BaNi$_3$Sb$_2$ in C2/m by r²SCAN -> real part of the dielectric function at 633 nm 0.55, ε$_2$ at 633 nm 11
MnAl$_3$ in I4/mmm by r²SCAN -> logarithmic derivative of the magnetic moment with respect to volume 1.19, hydrostatic bulk modulus 91.8 GPa
ZnNbF6 in C2/m by r²SCAN -> saturation magnetization 0.10 T
V3Fe4Al in Pmmm by r²SCAN -> net magnetic moment μ 0.47 μ_B/atom
Zr$_5$Pb$_3$Ge in P6$_3$/mcm by r²SCAN -> number of electrons in occupied 4s states per Ge atom 1.3, barycentre of the filled part of the Ge 4s band referenced to the Fermi energy -9.00 eV, number of electrons in occupied 4p states per Ge atom 2.9, barycentre of the filled part of the Ge 4p band referenced to the Fermi energy -3.02 eV
NiRuP$_6$ in C2/m by r²SCAN -> magnitude of C$_Q$(Ru) 12.1 MHz, highest-frequency Ru NQR line 3.63 MHz
BaPdBi$_2$ in Cmmm by r2SCAN+rVV10 -> number of electrons in occupied 5p states per Ba atom 6.0, barycentre of the filled part of the Ba 5p band referenced to the Fermi energy -14.28 eV, number of electrons in occupied 4d states per Pd atom 9.4, barycentre of the filled part of the Pd 4d band referenced to the Fermi energy -3.40 eV, number of electrons in occupied 6s states per Bi atom 1.8, barycentre of the filled part of the Bi 6s band referenced to the Fermi energy -11.25 eV
MgMn4S8 in F-43m by r²SCAN -> nearest-neighbour Mn–S distance 2.37 Å, nearest-neighbour Mg–S distance 2.39 Å
Cs$_2$BaV$_3$F$_{12}$ in C2/m by r2SCAN+U -> atomic volume 16.9 Å3/atom
MgTi$_3$N$_4$ in Cmmm by r²SCAN -> number of electrons in occupied 3d states per Ti atom 2.4, barycentre of the filled part of the Ti 3d band referenced to the Fermi energy -4.22 eV, number of electrons in occupied 2p states per N atom 4.3, barycentre of the filled part of the N 2p band referenced to the Fermi energy -4.89 eV
Rb$_4$Au$_2$BiSb in Amm2 by r2SCAN+rVV10 -> electron effective mass along the a axis 0.29 m₀, m$_e$*[010] 0.54 m₀, electron effective mass along the c axis 0.73 m₀
Sr3Pd6Ga2 in Im-3m by r²SCAN -> bare conduction-electron plasma energy E$_p$ 3.30 eV, ħω of the lowest plasmon 10.23 eV, LSPR quality factor −ε′/ε″ (λ = 633 nm) 0.41, percentage of solar radiation absorbed by an opaque slab 43 %, visible light transmittance of a 10 nm film 40 %, ⟨ε$_2$^inter⟩ (800–2500 nm) 32